CH₂CNCH(ads) → CH₂CN(ads) + CH(ads) on mixed-terminated (Co/Si) CoSi₂(110)
functional: harmonic transition-state theory on RPBE//rev-vdW-DF2
decadic logarithm of the forward rate coefficient in s⁻¹ at 200 °C: 2.5
decadic logarithm of the forward rate coefficient in s⁻¹ at 300 °C: 4.4
decadic logarithm of the forward rate coefficient in s⁻¹ at 400 °C: 5.8
log10(k_rev/s⁻¹) at 300 °C, per site at unit coverages: 3.1

gas-phase RuOF₄···SiH₂Cl₂ adduct formed prior to ligand exchange to RuOClF₃ and SiH₂ClF, singlet
functional: ωB97X-D3(BJ)
entropy with respect to the infinitely separated reactants (298 K, 1 bar): -135.7 J/(mol K)
Hirshfeld fragment charge (first reactant): 0.03 e

aqueous cleavage of the Si-O bond of SiF₂-O in the ring SiF₂O(SiH₂O)₃ (a cluster model of SiO₂) by H₃PO₄, 3 further explicit waters, etchant at 1 mol/L, an alternative to the lowest path found, associative path
functional: ωB97M-V/C-PCM//B3LYP-D4
remark: this method missed its lab check
largest free energy barrier at 25 °C measured from the reactants or any preceding minimum: 62.3 kJ mol⁻¹

Ru(tmm)(CO)3 adsorbed on Al-terminated RuAl(100) precovered with 22.3 Ru per nm², 1.61 nm² cell, tmm: trimethylenemethane
functional: rev-vdW-DF2
remark: an adsorbed state may be short-lived; it may split as it lands; the search may have missed a lower arrangement of the layer
adsorbate net charge from Bader charge analysis: -1.03 e
change in work function due to adsorption: -0.06 eV
highest harmonic wavenumber of the adsorbate: 3073 cm-1

monoclinic HfO2 (P21/c), Ta on Hf's site next to Y on Hf's site, charge -1, spin 1/2, about C1 symmetry, nucleus: Y with 7 O at 2.17 to 2.36 Å, part of the defect, 3.31 Å from the atom with the most spin
functional: hybrid DFT (HSE06)
N↑ − N↓ in the atom's Voronoi cell: 0.000 electrons

TeZn (#216), magnesium substituting for zinc, neutral, 1e20 defects/cm³
functional: PBEsol (partly with r2SCAN force constants) + T-matrix and Boltzmann transport
remark: the same calculation in r2SCAN missed its lab check; the change in the bonds probably reaches beyond the atoms calculated
LTC at 300 K with the defect modelled solely by its mass difference ΔM: 20.5 W/m·K
κ_L (300 K, defect IFC perturbation only): 17.7 W/m·K

Ga_Al near the a-Al₂O₃/a-InGa₃Zn₂O₈ interface, 0.8 Å into the amorphous Al2O3 from interface 1, at a site bonded to 6 O
functional: HISS
remark: one site in one model; shallow levels aren't counted
equilibrium charge state over the entire bandgap of amorphous InGa₃Zn₂O₈: 0.00 e

amorphous In-Ga-Zn oxide (In:Ga:Zn = 4:1:1), O atom (bonded to 4 In; 2.60 Å from the defect) at an O vacancy (charge +2; the missing O was bonded to 4 In; nearest metals In at 2.2 Å, In at 2.5 Å, In at 2.5 Å, In at 2.6 Å and In at 3.1 Å)
functional: LAK on r2SCAN geometries
remark: such values missed their lab check; a learned potential made the glass
NQCC C_Q for ¹⁷O: -2.28 MHz